First-principles data

r2SCAN meta-GGA predicts that KCu2ClF5 (space group Cc) has a net magnetic moment μ of 0.00 Bohr magnetons per atom. r2SCAN meta-GGA predicts that Ag4Ca3Pb2 (space group P-6m2, no. 187) has a ρ of 7.16 g cm⁻³, a decomposition energy (negative if stable) of 30 meV atom⁻¹, an E_coh per atom of 2.98 eV per atom and a N(EF) of 0.25 per eV per atom.